formula	space group	functional	remark	net magnetization [μB/atom]
monoclinic PON	Cc	r²SCAN+rVV10	-	0.0
rhombohedral MnCo5Al4	R-3m	DFT (r2SCAN)	the magnetic order is undecided	0.0
orthorhombic Sr3PtZn3	Imm2	DFT (r2SCAN)	-	0.0
orthorhombic HgGa4As4Se	Imm2	r²SCAN+rVV10	-	0.0
Zr2Ge3Si	Pmma	DFT (r2SCAN)	-	0.0
tetragonal Ba2CuScO4	P4/mmm	r²SCAN0	-	0.0
Sc4BS3	R-3m	DFT (r2SCAN)	the magnetic order is undecided	0.0
Cu2HgSnTe3Se	Cm	HSEsol	-	0.0
trigonal CsBiMnCl6	P312	r²SCAN+U+rVV10	the magnetic order is undecided	0.6
tetragonal LiAgGa2S4	I-4	hybrid DFT (HSE06)	-	0.0
orthorhombic CaPdGe	Imm2	DFT (r2SCAN)	-	0.0
orthorhombic Cs2HfO3	Cmcm	DFT (r2SCAN)	-	0.0
hexagonal ThMg3	P63/mmc	DFT (r2SCAN)	-	0.0
tetragonal Ho2MgSn2	P4/mbm	r²SCAN+rVV10	4f moments left out	0.0
cubic Ag2Mg2F7	Fd-3m	DFT (r2SCAN)	-	0.1
SrCaAl2Si2N6	P1	DFT (r2SCAN)	-	0.0
orthorhombic Ba2YCu2CoO7	Pmmm	DFT (r2SCAN)	-	0.0
orthorhombic YCuSi2	Cmcm	DFT (r2SCAN)	-	0.0
cubic BaSrMgWO6	F-43m	r²SCAN+rVV10	-	0.0
1T-LiTiS2	P-3m1	DFT (r2SCAN)	the magnetic order is undecided	0.2
monoclinic BaSrCoN2	C2/m	DFT (r2SCAN)	-	0.0
tetragonal FeAl3	P42/mnm	DFT (r2SCAN)	-	0.0
orthorhombic LaTh3Sb4	Cmmm	r²SCAN+rVV10	-	0.0
tetragonal AgHg2AlS4	I-4	DFT (r2SCAN)	-	0.0